Simulation summary

| Compound | Space group | Functional | Remark | Result | measured |
|---|---|---|---|---|---|
| Sm5AgS8 | I-4 | HSE06 | 4f levels left out | theoretical direct gap E_g^dir 2.74 eV | - |
| PbSnO2 | Pmma | HSE06 | - | theoretical direct gap E_g^dir 0.89 eV | - |
| CaZn3C2O8 | P2_1/m | HSE06 | - | theoretical direct gap E_g^dir 4.90 eV | - |
| RbNbB2O6 | P-1 | HSE06 | - | theoretical direct gap E_g^dir 4.28 eV | - |
| K2SrBr3Cl | Pmc2_1 | HSE06 | - | theoretical direct gap E_g^dir 5.53 eV | - |
| LaSI (lanthanum sulfide iodide) | Pbca | HSE06 | - | theoretical direct gap E_g^dir 3.10 eV | - |
| trirutile-type Al2TeO6 | - | HSE06 | - | theoretical direct gap E_g^dir 4.29 eV | - |
| LaSb2O4Cl | P4/mmm | HSE06 | - | theoretical direct gap E_g^dir 2.55 eV | - |
| CuScSe2 | P3m1 | HSE06 | - | theoretical direct gap E_g^dir 2.25 eV | - |
| CdPbSb2As4P8 | Pnma | HSE06 | - | theoretical direct gap E_g^dir 1.36 eV | - |
| ZnGa2HfN4 | P3m1 | HSE06 | - | theoretical direct gap E_g^dir 3.25 eV; ρ_calc 7.76 g/cm³; formation energy with respect to competing phases 12 meV per atom | - |
| PbSb2O6-type calcium metaantimonate | - | HSE06 | - | theoretical direct gap E_g^dir 5.10 eV | - |
| BaLa2PdO5 | P4/mbm | r²SCAN | - | theoretical direct gap E_g^dir 2.82 eV | - |
| CuInSiTe4 | I-4 | HSE06 | - | theoretical direct gap E_g^dir 1.90 eV | - |
| Cs3Mg(PH2)2(PO4) | P-1 | r²SCAN | - | theoretical direct gap E_g^dir 2.49 eV | - |
| 4H-ZnS | P63mc | HSE06 | - | theoretical direct gap E_g^dir 3.47 eV | band gap = 3.85 eV (4H) |